Simulation summary

r2SCAN+rVV10 predicts that Br1 Cl1 Fr1 H1 (space group #6) has a distance to the next valence band of 0.00 eV.
DFT-r2SCAN predicts that Ni2Pd6Zn (space group Fmmm) has a states at the Fermi level per eV per atom of its element (Ni 3d) of 1.52, a states at the Fermi level per eV per atom of its element (Pd 4d) of 0.51 and a states at the Fermi level per eV per atom of its element (Zn 3d) of 0.014.
r2SCAN+rVV10 gives RbGaBr4 (space group Pnma) a quadrupole coupling size (Ga) of 3.20 MHz and a highest NQR line (Ga) of 1.76 MHz.
DFT-HSE06 gives Ba1 F12 K2 V3 (space group #12) a theoretical gap of one spin of 7.93 eV.
DFT-r2SCAN predicts that Rh2 Zn1 Zr3 (space group #123) has a reflectance (450 nm) of 41 %, a reflectance (550 nm) of 55 %, a reflectance (633 nm) of 61 % and a reflectance (650 nm) of 61 %.
r2SCAN+rVV10 gives Ba1 Te3 Ti1 (space group #194) an interband ε2 (0.5 eV) of 12, an interband ε2 (0.75 eV) of 12, an interband ε2 (1 eV) of 13, an interband ε2 (1.25 eV) of 12, an interband ε2 (1.5 eV) of 9.5 and an interband ε2 (2 eV) of 7.4.
DFT-r2SCAN predicts that Ni2CuAuN (space group P4/mmm) has a volume of 11.2 Å³/atom.
r2SCAN+rVV10 predicts that Sr6ZnBi2 (space group P-62m) has a magnetic moment of 0.06 μB/atom.